Computed values

crystal  symmetry  functional  remark  result
Cs<sub>2</sub>AgAuCl<sub>5</sub>F  Fmm2  HSE06 hybrid DFT  -  directional harmonic mean hole mass ⟨1/m<sub>h</sub>*⟩⁻¹ 0.776 m0; mixing enthalpy with respect to I4/mmm Cs<sub>2</sub>AgAuF<sub>6</sub> and I4/mmm Cs<sub>2</sub>AgAuCl<sub>6</sub> 2.131 meV/atom
potassium tin tribromide  Cmcm  GGA-PBEsol  -  directional harmonic mean hole mass ⟨1/m<sub>h</sub>*⟩⁻¹ 0.542 m0; G<sub>VRH</sub> 7.26 GPa; polycrystalline Young's modulus (Hill) 19.38 GPa; ν<sub>VRH</sub> 0.336; aggregate compressional wave velocity V<sub>P</sub> 2.705 km s⁻¹
Os<sub>4</sub>Sb<sub>4</sub>TeS<sub>3</sub>  P1  r2SCAN meta-GGA  -  directional harmonic mean hole mass ⟨1/m<sub>h</sub>*⟩⁻¹ 0.814 m0; mixing enthalpy with respect to P21/c OsSbTe and P21/c OsSbS 50.37 meV/atom
Rb2InGaAs2O  Cm  DFT-LDA  doubtful  directional harmonic mean hole mass ⟨1/m<sub>h</sub>*⟩⁻¹ 0.297 m0